DFT results

Task: estimate the DFT (PBE) result for tetragonal BaNi2GeSi (space group I4mm).
Answer: energy of formation -0.48 eV per atom

Q: What does rev-vdW-DF2 give for Pt2S2SeTe (space group C2/m)?
A: The density of states within about 0.4 eV of the Fermi level is 0.278 states/eV per atom.